DFT results

Crystal; Symmetry; System; Method; Remark; ΔH_f [eV atom⁻¹]
NiAu4Cu3; Pmmm; -; hybrid DFT (HSE06); -; 0.0
PbInAlF6; P312; -; PET-MAD-S 1.6 (machine-learned potential); -; -2.9
Zr4Pt2NiPd; P1; P1 ordered phase, 67% dissimilar pairs; DFT (r2SCAN); -; -0.9
V5C4N; R-3m; -; DFT (PBEsol); -; -0.7
WVSi4C6; P3m1; -; vdW-DF2; doubtful: it includes the strain energy of another functional's geometry; 0.0
Pb2SnHg2S5; R3m; -; DFT (r2SCAN); -; -0.4
BaAu2SiS3Se; P1; -; DFT (PBEsol); -; -0.8
Cd4Bi3SbO14; C2/m; -; rMS-RPBEl; doubtful: it includes the strain energy of another functional's geometry; -0.8
HfFeRhIn; F-43m; -; DFT (r2SCAN); -; -0.4
CaAgAs; P-6m2; -; hybrid DFT (HSE06); doubtful: it includes the strain energy of another functional's geometry; -0.8
Sc3Cu3SeS5; P31m; -; DFT (r2SCAN); -; -1.5
SrMg3SiN4; Cm; -; PET-OMat-S (machine-learned potential); -; -0.9